rhombohedral Rb3S2F in R-3c by r²SCAN+rVV10 -> net magnetic moment 0.00 μB per atom
monoclinic TiSbO2 in Pm by r²SCAN+U+rVV10 -> volume 16.0 Å³ per atom
orthorhombic TmCrGe in Pnma by r2SCAN meta-GGA -> volume 19.6 Å³ per atom
monoclinic ZrTi2Nb in P2_1/m by r2SCAN meta-GGA -> largest atomic moment 0.76 μB, magnetisation 0.00 T, size of the spin polarisation at Fermi level 0.00 %
trigonal CaAlSn5 in P3 by r2SCAN meta-GGA -> net magnetic moment 0.00 μB per atom
orthorhombic Ni2Bi in Cmcm by r²SCAN+rVV10 -> density 10.20 g/cm³, energy above competing phases 93 meV/atom, cohesive energy 4.03 eV/atom, states at Fermi level 0.79 per eV per atom
chondrodite (Mg5Si2O8F2) by r2SCAN meta-GGA -> shear modulus 78 GPa, Young's modulus 194 GPa
triclinic AgAuO·H2O in P1, nonmagnetic calculation by r²SCAN+rVV10 -> volume 10.7 Å³ per atom
monoclinic InGe3N5 in P2_1 by r2SCAN meta-GGA -> energy above competing phases 120 meV/atom, cohesive energy 4.25 eV/atom
tetragonal Tl9BiTe6 in I4/m by r²SCAN+rVV10 -> formation energy -0.36 eV per atom
triclinic Cs3CoFe3O8 in P1 by HSE06 hybrid DFT -> largest atomic moment 3.86 μB, magnetisation 0.79 T
double perovskite La2NiRuO6, start: r²SCAN by DFT (r²SCAN) -> band gap of the r2SCAN run from which G0W0 starts 0.22 eV
rutile CrO2 in P42/mnm by r²SCAN+U -> shear modulus 118 GPa, Young's modulus 306 GPa
CoScVS4 in C2 by r²SCAN+rVV10 -> largest atomic moment 2.31 μB, magnetisation 0.09 T, lead of parallel spins over the best other order -81 meV per magnetic atom
monoclinic vanadium dioxide in P2_1/c, nonmagnetic calculation by r²SCAN+U+rVV10 -> formation energy -2.36 eV per atom [observed: V2O4 (alpha, P21/c): formation enthalpy -1427.2 kJ/mol, or -2.4653 eV/atom (298 K)]
tetragonal BaCo2Ge2 in I4/mmm by r2SCAN meta-GGA -> net magnetic moment 0.00 μB per atom
rhombohedral Rb4Ba6Ni5Ir5O30 in R-3m by r2SCAN meta-GGA (remark: the magnetic order is undecided) -> magnetisation 0.24 T, size of the spin polarisation at Fermi level 15 %
Cu2GeO5 in Pnma by r2SCAN meta-GGA -> formation energy -0.90 eV per atom
VCo3Pd2 in Pmmm, (001) surface by r2SCAN meta-GGA -> surface energy 2.01 J/m²
SrAgNbO4 in Cc by r2SCAN meta-GGA -> density 5.77 g/cm³, energy above competing phases 20 meV/atom, cohesive energy 5.74 eV/atom
trigonal BaMn3S4 in P3_121 by HSE06 hybrid DFT -> volume 24.8 Å³ per atom
orthorhombic AgNiFeSnO5 in Pmn2_1 by r²SCAN+U -> largest atomic moment 3.73 μB
Hf2Ga2N in P63/mmc by r2SCAN meta-GGA -> formation energy -0.92 eV per atom
HfIrZnAl in F-43m by r2SCAN meta-GGA -> formation energy -0.72 eV per atom